r²SCAN + one-dimensional multiphonon theory with HSE06 coupling gives a pair made of a N monovacancy and a substitutional O impurity at the N site in β-silicon nitride (3-fold Si-coordinated N site (mean distance 1.73 Å) and 3-fold Si-coordinated N site (mean distance 1.74 Å), total magnetic moment 0 μB for q = 0 and 1 μB for q = -1, metastable configuration for q = 0) (remark: other routes probably dominate; such values missed their lab check badly, and real capture can be far faster) a σp(T = 300 K) for direct multiphonon capture of a hole at a defect of charge -1 of 7e-20 cm².
DD-r²SCAN + one-dimensional multiphonon theory with HSE06 coupling predicts that a pair made of H at an interstitial site and a substitutional Cl impurity at the C site in 4H-silicon carbide in P63mc (C(h) site, total magnetization 0 μ_B (q = 0) and 1 μ_B (q = -1)) (remark: a lower electronic state was found; the carrier changes its orbital on the way; depends on the cell's size; from an extrapolated curve; such values missed their lab check badly, and real capture can be far faster) has an electron capture cross section by direct multiphonon emission at room temperature for the defect in charge state 0 of 2.2e-15 cm².
HSE06 + one-dimensional multiphonon theory gives a pair made of a Zn monovacancy and a substitutional N impurity at the O site in zinc(II) oxide (ZnO) (spin state with total moment 1 μB for defect charge 0 and 2 μB for defect charge -1, metastable form of the defect at charge 0) (remark: one charge is never the lowest (negative U); may be a broken-symmetry spin state; from an extrapolated curve; near or past the s-wave limit, so it only shows fast capture; such values missed their lab check badly, and real capture can be far faster) a σp(T = 300 K) for direct multiphonon capture of a hole at a defect of charge -1 of 7.6e-13 cm², a σp(T = 150 K) for direct multiphonon capture of a hole at a defect of charge -1 of 1.4e-12 cm², a σp(T = 450 K) for direct multiphonon capture of a hole at a defect of charge -1 of 5.4e-13 cm², a hole trapping coefficient at room temperature via direct multiphonon emission, trap charge state -1 prior to capture of 6.8e-06 cm³/s and a thermal activation energy of σp near 300 K, hole capture by the defect in charge state -1 of -0.02 eV.
HSE06 + one-dimensional multiphonon theory predicts that N at an interstitial site in monoclinic zirconium dioxide in P21/c (spin state with total moment 1 μB for defect charge +4 and 0 μB for defect charge +3, metastable form of the defect at charge +3) (remark: one charge is never the lowest (negative U); other routes probably dominate; such values missed their lab check badly, and real capture can be far faster) has an electron capture cross section by direct multiphonon emission at room temperature for the defect in charge state +4 of 1.5e-23 cm², an electron capture cross section by direct multiphonon emission at 150 K for the defect in charge state +4 of 1.8e-24 cm², an electron capture cross section by direct multiphonon emission at 450 K for the defect in charge state +4 of 3e-22 cm², a direct multiphonon rate coefficient for electron capture at room temperature into the defect with initial charge q = +4 of 1e-16 cm³/s and a local Arrhenius activation energy of the electron-capture cross-section σn at about 300 K, trap charge +4 before capture of 0.15 eV.
DD-r²SCAN + one-dimensional multiphonon theory with HSE06 coupling predicts that a pair made of an O monovacancy and a substitutional Zr impurity at the Ga site in β-gallium(III) oxide (on the 6-fold O-coordinated Ga site (mean Ga–O 2.00 Å) and the 4-fold Ga-coordinated O site (mean O–Ga 2.01 Å), magnetic moment 1 μB in the +2 charge state and 0 μB in the +1 state, metastable configuration for charges +2 and +1) (remark: one charge is never the lowest (negative U); the pair isn't bound at some charges; from an extrapolated curve; such values missed their lab check badly, and real capture can be far faster) has an electron capture cross section by direct multiphonon emission at room temperature for the defect in charge state +2 of 1.5e-15 cm².
DD-r²SCAN + one-dimensional multiphonon theory with HSE06 coupling predicts that interstitial H in alpha-quartz GeO2 in P3121 (net spin 1 μB at charge 0 and 0 μB at charge -1) (remark: one charge is never the lowest (negative U); one vibration describes it poorly; near or past the s-wave limit, so it only shows fast capture; such values missed their lab check badly, and real capture can be far faster) has an electron capture cross section by direct multiphonon emission at room temperature for the defect in charge state 0 of 7e-13 cm².
r²SCAN + one-dimensional multiphonon theory with HSE06 coupling gives a pair made of an O monovacancy and a substitutional C impurity at the O site in monoclinic hafnia in P21/c (4-fold Hf-coordinated O site (mean distance 2.20 Å) and 4-fold Hf-coordinated O site (mean distance 2.20 Å), total magnetic moment 1 μB for q = -1 and 0 μB for q = -2, metastable configuration for q = -1) (remark: such values missed their lab check badly, and real capture can be far faster) an electron capture cross section by direct multiphonon emission at room temperature for the defect in charge state -1 of 1.1e-16 cm².
r²SCAN + one-dimensional multiphonon theory with HSE06 coupling gives a pair made of a Ga monovacancy and a substitutional Cd impurity at the Ga site in gallium(III) nitride (GaN) (total magnetic moment 1 μB for q = +1 and 0 μB for q = 0) (remark: the same atoms are lower as another defect; other routes probably dominate; depends on where the coupling is taken; such values missed their lab check badly, and real capture can be far faster) an electron capture cross section by direct multiphonon emission at room temperature for the defect in charge state +1 of 7.6e-23 cm².
HSE06 + one-dimensional multiphonon theory gives a B-vacancy complex in germanium (Ge) (total magnetic moment 1 μB for q = -2 and 0 μB for q = -3) (remark: the pair isn't bound at some charges; less sure for a partly filled level; depends on the cell's size; other routes probably dominate; such values missed their lab check badly, and real capture can be far faster) an electron capture cross section by direct multiphonon emission at room temperature for the defect in charge state -2 of 3.8e-17 cm², an electron capture cross section by direct multiphonon emission at 150 K for the defect in charge state -2 of 5.4e-18 cm², an electron capture cross section by direct multiphonon emission at 450 K for the defect in charge state -2 of 7.8e-17 cm², a direct multiphonon rate coefficient for electron capture at room temperature into the defect with initial charge q = -2 of 9.6e-10 cm³/s and a local Arrhenius activation energy of the electron-capture cross-section σn at about 300 K, trap charge -2 before capture of 0.06 eV.
r²SCAN + one-dimensional multiphonon theory with HSE06 coupling gives an Al-on-N antisite in aluminum nitride (AlN) (total magnetic moment 0 μB for q = +4 and 1 μB for q = +3) (remark: the same atoms are lower as another defect; one charge is never the lowest (negative U); an unsure charge correction; one vibration describes it poorly; from an extrapolated curve; other routes probably dominate; depends on where the coupling is taken; such values missed their lab check badly, and real capture can be far faster) an electron capture cross section by direct multiphonon emission at room temperature for the defect in charge state +4 of 5.2e-23 cm².
r²SCAN + one-dimensional multiphonon theory with HSE06 coupling predicts that a substitutional N impurity at the O site in cuprite copper(I) oxide (total magnetic moment 1 μB for q = 0 and 0 μB for q = -1) (remark: from an extrapolated curve; other routes probably dominate; such values missed their lab check badly, and real capture can be far faster) has a σp(T = 300 K) for direct multiphonon capture of a hole at a defect of charge -1 of 8.5e-16 cm².
HSE06 + one-dimensional multiphonon theory gives a substitutional Bi impurity at the Sn site in rutile stannic oxide in P42/mnm (total magnetic moment 0 μB for q = +1 and 1 μB for q = 0) (remark: other routes probably dominate; such values missed their lab check badly, and real capture can be far faster) a σp(T = 300 K) for direct multiphonon capture of a hole at a defect of charge 0 of 2.7e-22 cm², a σp(T = 150 K) for direct multiphonon capture of a hole at a defect of charge 0 of 1.1e-22 cm², a σp(T = 450 K) for direct multiphonon capture of a hole at a defect of charge 0 of 1.1e-21 cm², a hole trapping coefficient at room temperature via direct multiphonon emission, trap charge state 0 prior to capture of 2.7e-15 cm³/s and a thermal activation energy of σp near 300 K, hole capture by the defect in charge state 0 of 0.07 eV.
HSE06 + one-dimensional multiphonon theory predicts that N on O's site in anatase TiO2 in I41/amd (net spin 1 μB at charge +2 and 0 μB at charge +1, in a metastable form at charge +2) (remark: one charge is never the lowest (negative U); other routes probably dominate; such values missed their lab check badly, and real capture can be far faster) has an electron capture cross section by direct multiphonon emission at room temperature for the defect in charge state +2 of 1e-16 cm², an electron capture cross section by direct multiphonon emission at 150 K for the defect in charge state +2 of 2.3e-16 cm², an electron capture cross section by direct multiphonon emission at 450 K for the defect in charge state +2 of 6.1e-17 cm², a direct multiphonon rate coefficient for electron capture at room temperature into the defect with initial charge q = +2 of 1.3e-09 cm³/s and a local Arrhenius activation energy of the electron-capture cross-section σn at about 300 K, trap charge +2 before capture of -0.03 eV.
DD-r²SCAN + one-dimensional multiphonon theory with HSE06 coupling predicts that N on O's site next to Zn on Ga's site in InGaZnO4 in P2/m (with its cations ordered, on the O site with 2 Ga + 2 Zn neighbours at a mean 1.99 Å, net spin 2 μB at charge +2 and 1 μB at charge +1, in a metastable form at charge +1) (remark: one charge is never the lowest (negative U); depends on where the coupling is taken; such values missed their lab check badly, and real capture can be far faster) has a σp(T = 300 K) for direct multiphonon capture of a hole at a defect of charge +1 of 1.5e-23 cm².
DD-r²SCAN + one-dimensional multiphonon theory with HSE06 coupling gives a pair made of an As monovacancy and a substitutional B impurity at the Ga site in gallium(III) arsenide (GaAs) (spin state with total moment 0 μB for defect charge +1 and 1 μB for defect charge 0, metastable form of the defect at charge 0) (remark: other routes probably dominate; such values missed their lab check badly, and real capture can be far faster) an electron capture cross section by direct multiphonon emission at room temperature for the defect in charge state +1 of 1.8e-16 cm².
HISS + one-dimensional multiphonon theory with HSE06 coupling predicts that B on Si's site next to interstitial Si in diamond cubic Si in Fd-3m (net spin 1 μB at charge 0 and 0 μB at charge -1) (remark: one charge is never the lowest (negative U); from an extrapolated curve; other routes probably dominate; such values missed their lab check badly, and real capture can be far faster) has a σp(T = 300 K) for direct multiphonon capture of a hole at a defect of charge -1 of 9.2e-22 cm².
HSE06 + one-dimensional multiphonon theory predicts that a pair made of a Si monovacancy and a substitutional P impurity at the Si site in quartz (silicon dioxide) in P3221 (spin state with total moment 1 μB for defect charge -2 and 0 μB for defect charge -3, metastable form of the defect at charge -3) (remark: one charge is never the lowest (negative U); an unsure charge correction; one vibration describes it poorly; the repulsion is overstated; such values missed their lab check badly, and real capture can be far faster) has an electron capture cross section by direct multiphonon emission at room temperature for the defect in charge state -2 of 1e-22 cm², an electron capture cross section by direct multiphonon emission at 450 K for the defect in charge state -2 of 1.3e-21 cm², a direct multiphonon rate coefficient for electron capture at room temperature into the defect with initial charge q = -2 of 1.7e-15 cm³/s and a local Arrhenius activation energy of the electron-capture cross-section σn at about 300 K, trap charge -2 before capture of 0.18 eV.
r²SCAN + one-dimensional multiphonon theory with HSE06 coupling gives a substitutional Al impurity at the B site in h-boron nitride in P63/mmc (total magnetic moment 1 μB for q = -1 and 0 μB for q = -2) (remark: one charge is never the lowest (negative U); the repulsion is overstated; such values missed their lab check badly, and real capture can be far faster) an electron capture cross section by direct multiphonon emission at room temperature for the defect in charge state -1 of 1.4e-21 cm².
HISS + one-dimensional multiphonon theory with HSE06 coupling predicts that a substitutional Ge impurity at the Zn site in zinc-blende ZnS (total magnetic moment 0 μB for q = +2 and 1 μB for q = +1) (remark: from an extrapolated curve; other routes probably dominate; such values missed their lab check badly, and real capture can be far faster) has an electron capture cross section by direct multiphonon emission at room temperature for the defect in charge state +2 of 2.3e-16 cm².
DD-r²SCAN + one-dimensional multiphonon theory with HSE06 coupling predicts that a pair made of H at an interstitial site and a substitutional Ga impurity at the Si site in zinc-blende Si0.5Ge0.5 in F-43m (alloy with ordered site occupancy, spin-only moment 1 μ_B at charge state -1, 0 μ_B at charge state -2, higher-energy metastable configuration at charge state -1) (remark: one charge is never the lowest (negative U); the pair isn't bound at some charges; depends on the cell's size; from an extrapolated curve; other routes probably dominate; such values missed their lab check badly, and real capture can be far faster) has a σp(T = 300 K) for direct multiphonon capture of a hole at a defect of charge -2 of 2.6e-18 cm².
HSE06 + one-dimensional multiphonon theory gives Hg on Al's site in α-Al2O3 in R-3c (net spin 1 μB at charge -2 and 0 μB at charge -3) (remark: such values missed their lab check badly, and real capture can be far faster) an electron capture cross section by direct multiphonon emission at room temperature for the defect in charge state -2 of 3.2e-18 cm², an electron capture cross section by direct multiphonon emission at 150 K for the defect in charge state -2 of 1.8e-19 cm², an electron capture cross section by direct multiphonon emission at 450 K for the defect in charge state -2 of 1.4e-17 cm², a direct multiphonon rate coefficient for electron capture at room temperature into the defect with initial charge q = -2 of 6.1e-11 cm³/s and a local Arrhenius activation energy of the electron-capture cross-section σn at about 300 K, trap charge -2 before capture of 0.10 eV.
HISS + one-dimensional multiphonon theory with HSE06 coupling predicts that Ag on Ga's site in zinc-blende GaP in F-43m (net spin 2 μB at charge 0 and 1 μB at charge -1) (remark: the spin is unsure; from an extrapolated curve; other routes probably dominate; such values missed their lab check badly, and real capture can be far faster) has a σp(T = 300 K) for direct multiphonon capture of a hole at a defect of charge -1 of 8.1e-17 cm².
HSE06 + one-dimensional multiphonon theory gives a substitutional Tc impurity at the In site in indium(III) phosphide (InP) (total magnetic moment 2 μB for q = +2 and 1 μB for q = +1) (remark: other routes probably dominate; such values missed their lab check badly, and real capture can be far faster) a σp(T = 300 K) for direct multiphonon capture of a hole at a defect of charge +1 of 5.6e-20 cm², a σp(T = 150 K) for direct multiphonon capture of a hole at a defect of charge +1 of 3e-20 cm², a σp(T = 450 K) for direct multiphonon capture of a hole at a defect of charge +1 of 6.9e-20 cm², a hole trapping coefficient at room temperature via direct multiphonon emission, trap charge state +1 prior to capture of 7.9e-13 cm³/s and a thermal activation energy of σp near 300 K, hole capture by the defect in charge state +1 of 0.02 eV.
HISS + one-dimensional multiphonon theory with HSE06 coupling predicts that a pair made of the O self-interstitial and H at an interstitial site in cubic indium(III) oxide (total magnetic moment 1 μB for q = 0 and 0 μB for q = -1) (remark: one charge is never the lowest (negative U); depends on where the coupling is taken; such values missed their lab check badly, and real capture can be far faster) has an electron capture cross section by direct multiphonon emission at room temperature for the defect in charge state 0 of 2.8e-16 cm².
HISS + one-dimensional multiphonon theory with HSE06 coupling gives a substitutional Sb impurity at the Hf site in ordered Hf0.5Zr0.5O2 in Pc (spin state with total moment 0 μB for defect charge -3 and 1 μB for defect charge -4, metastable form of the defect at charge -4) (remark: one charge is never the lowest (negative U); the same atoms are lower as another defect; from an extrapolated curve; the repulsion is overstated; such values missed their lab check badly, and real capture can be far faster) an electron capture cross section by direct multiphonon emission at room temperature for the defect in charge state -3 of 1.5e-24 cm².